Computed values

- ordered NbW₀.₈Mo₀.₂ (#123): DFT (r2SCAN) D(E) averaged from about 0.2 eV below to about 0.2 eV above E_F 0.663 states/eV per atom
- ordered Hf₀.₇₅Ti₀.₂₅Ir₃ (#123), neutral missing Hf atom (V_Hf) (site 2 of 2), supercell size: 32 atoms, reference: pure elements: DFT (PBEsol) ΔE_f 6.27 eV
- MnFe6Co7 (P2/m): TM (remark: doubtful: it includes the strain energy of another functional's geometry) E_form -0.03 eV atom⁻¹
- Sr3Fe2SnO9 (P-3): r2SCAN+rVV10 D(E) averaged from about 0.4 eV below to about 0.4 eV above E_F 0.085 states/eV per atom, spin polarisation of the electronic states near the Fermi level 81.12 %, max. atomic spin moment m_s 3.366 μB